AgInSe2 (space group R-3m), Sc substituting for In, 1 in 7
functional: HSE
remark: doubtful: it includes the strain energy of another functional's geometry
substitution energy E_sub: -3.22 eV

tetragonal K2PdF4 (potassium tetrafluoropalladate(II)) (space group P4/mmm), O_F, 1 in 16
functional: HSE
calculated widest gap in the density of states around EF: 2.528 eV
calculated gap between the highest occupied and lowest unoccupied levels: 2.528 eV
total magnetic moment per cell: 1 Bohr magnetons
max. atomic spin moment ms: 0.620 Bohr magnetons